Crystal  Space group  System  Functional  Remark  Result
a single Mn adatom on Cu(110) under 3% of biaxial tension  -  -  transition-state theory on PBEsol with r2SCAN+rVV10's prefactor  not checked against measurements; the adatom is metastable, as it's lower once it enters or rearranges the surface  Γ_hop per path in the second easiest direction at 25 °C 4.8e-09 s⁻¹; Γ_hop per path in the second easiest direction at 100 °C 7.3e-05 s⁻¹; Γ_hop per path in the second easiest direction at 250 °C 4.3 s⁻¹; Γ_hop per path in the second easiest direction at 400 °C 1900 s⁻¹
HfO2  Pca21  Si on Hf's site next to Si on Hf's site, charge -1, spin 1/2, about C1 symmetry, nucleus: O with 3 Hf at 2.07 to 2.12 Å, 2.85 Å from the atom with the most spin  HSE  this charge is never the stable one; the electron may be partly the host's own  principal component of A(¹⁷O) with the smallest absolute value -39.4 MHz; intermediate-magnitude principal value of the ¹⁷O hyperfine tensor -39.5 MHz; ¹⁷O principal hyperfine coupling constant (largest in magnitude) -60.3 MHz; core contribution to the ¹⁷O Fermi contact term 4.93 MHz
lone strontium atom on a free-standing one-layer 1T-HfSe₂ membrane with one missing Se atom in the top face  -  relaxed adsorption geometry, approach from above, periodic sheet of 47 atoms  HSE06+rVV10 on r2SCAN+rVV10 geometries  the spin state depends on the k-mesh  E_HOMO vs. vacuum level on the side with the atom -4.18 eV; LUMO energy relative to the vacuum level on the atom's side -3.93 eV
ordered Hf₀.₅Zr₀.₅O₂  Cmmm  point defect Rh_Hf  r2SCAN with HSE06 band edges  less sure for a partly filled d or f shell; the host's gap may be too narrow  (2+/+) level relative to the valence band maximum 0.61 eV; (2+/+) level's depth below the conduction band minimum 4.69 eV; (+/0) level relative to the valence band maximum 1.27 eV; (+/0) level's depth below the conduction band minimum 4.03 eV; (0/−) level relative to the valence band maximum 1.89 eV; (0/−) level's depth below the conduction band minimum 3.41 eV
RuSi (ruthenium monosilicide)  Pm3̄m  vacancy-mediated Sn diffusion, Sn substituting for Ru together with an Ru vacancy as the initial state, whose lowest-energy solute-vacancy complex places Sn on an Si site  RPBE on r2SCAN geometries  not checked against measurements; an upper bound; activation energies built on it missed their lab check  barrier to long-range 3D migration 3.06 eV; energy of the highest solute–vacancy exchange transition state above the lowest-energy solute–vacancy pair 1.13 eV
amorphous In-Zn-O with In:Zn = 1:3  -  In atom (neighbours O at 2.09, 2.13, 2.20, 2.21, 2.28 and 2.47 Å; nearest metal Zn at 3.05 Å), defect-free, melt-quenched sample 7  LAK ΔSCF on r2SCAN geometries  not checked against measurements; a learned potential made the glass  ΔEB(In 3d) with respect to the pristine-film In average 0.10 eV
N on Si's site with added H near the interface of nitrided SiO2 on 4H-SiC(11-20)  -  2.3 Å from interface 1, 4H-SiC side  HSE  one site in one model; shallow levels aren't counted; the passivant doesn't stay bonded at the defect; includes a wider rearrangement of the stack; its depth differs with its charge  lowest-formation-energy charge state with the Fermi level at the valence band edge of 4H-SiC 2 e; stable charge state at the CBM of 4H-SiC 0.00 e
aqueous conversion of [Sn(C3H4N2)2(H2O)3]²⁺ (square pyramidal, singlet, ligand bound by 2 ring N, protonated at ring N ×2) to [Sn(C3H4N2)2(H2O)2]²⁺ (seesaw, singlet, ligand bound by 2 ring N, protonated at ring N ×2)  -  balanced by liquid water; ligand, in any protonation state: pyrazole  ωB97M-V/SMD//B3LYP-D4 with 12 explicit outer waters and a learned potential's vibrations  not checked against measurements; unsure by about 10 kJ/mol; a structure keeps a stray imaginary mode  standard-state Gibbs free energy change (25 °C) 14.0 kJ mol⁻¹
Al(CH₃)₂Cl(a) → Al(CH₃)Cl(a) + CH₃(a) on Al-terminated Al₃Ti(110) with 3.6 adsorbed CH₃CH(CH₃)O per nm²  -  in-plane cell area 1.4 nm²  rev-vdW-DF2  this method missed its lab check on clean surfaces' barriers; the layer rearranges into a higher form than its reference, and a lower one may exist; no saddle, and the path may rise further  maximum energy along the proposed reaction path, relative to the gas-phase reactant -0.55 eV
solid Co(tmeda)(C4H14NSi2)2 (C4H14NSi2 has SMILES C[SiH](C)[N-][SiH](C)C)  -  molecular crystal, space group P21/c, 4 formula units per primitive cell  rev-vdW-DF2  -  density 1.173 g/cm³; unique-axis lattice constant 17.824 Å
Ge (Fd-3m) substitutionally doped with 1.4×10²¹ cm⁻³ O (3.12 at.%)  -  periodic array of neutral dopants, at the undoped r2SCAN lattice, site symmetry mm2, no spin-orbit coupling, conduction band edge taken at L  r²SCAN  not checked against measurements; the host is distorted throughout the cell; another form is close in energy, and other methods may prefer it; its carriers are neither clearly free nor bound; the valence band edge is ill-defined  doping-induced shift of the lowest sublevel of the split valence band edge -0.497 eV; VBM spectral weight (lowest split component) 11 %; change in energy with doping of the next-to-lowest level arising from valence band edge splitting -0.377 eV; SW of the 2nd-lowest VBM sublevel 25 %; ΔE on doping of the third-lowest level into which the VB edge splits -0.012 eV; SW of the third-lowest valence-band-edge sublevel 21 %
zinc blende ZnO co-doped with 8.33% Na and 8.33% Sc on the cation sites  -  cell and ions relaxed to zero stress, single Zn₄₀Na₄Sc₄O₄₈ SQS cell  r²SCAN  not checked against measurements  ΔE vs. wurtzite (B4) 18.4 meV per formula unit
amorphous ZrO2 on amorphous Al2O3  -  O atom (bonded to 3 Zr at 2.00 to 2.58 Å; 2.4 Å from the defect's centre; 5.4 Å into the amorphous ZrO2 from the other interface) at interstitial H (charge -1; 5.2 Å into the amorphous ZrO2 from the interface) in a stack  PBEsol ΔSCF on HSE06 geometries  atoms' shifts narrowly missed their lab check; one small model of the interface; includes a wider rearrangement of the stack  defect-induced shift in the O 1s binding energy of the same atom -0.15 eV; contribution of initial-state effects to the oxygen 1s XPS shift compared with the same atom without the defect -0.14 eV; O 1s ΔBE, final-state part (with defect minus without, same atom) -0.01 eV
pristine TiN(100)  -  surface Ti atom (bonded to H and 5 N; 0.1 Å below the adsorbate-free surface's top heavy atom) beside reacted SiH3Cl (split into SiH3 (on N and Ti) and Cl (on Ti)), areal coverage of 0.86 per square nanometer  PBEsol ΔSCF on r2SCAN+rVV10 geometries  its lab check passed, but had no case like this; other products may be lower  Ti 2p3/2 BE shift from the substrate signal -0.07 eV
Ga-Lu co-doped h-BN-like AlN (4.17% Ga, 4.17% Lu of cation sites), constrained to be planar  -  cell and ions relaxed to zero stress, single Al₄₄Ga₂Lu₂N₄₈ SQS cell  LDA  not checked against measurements  a-axis lattice parameter 3.303 Å; lattice parameter c 4.156 Å
N vacancy with added F near the interface of h-BN on monolayer WSe₂  -  1.9 Å into the h-BN from interface 1  HISS  one site in one model; one charge is only metastable; includes a wider rearrangement of the stack; its depth differs with its charge; the same calculation in HSE06 missed its lab check  energy separation from the monolayer WSe₂ VBM up to the (+1/0) transition level -0.23 eV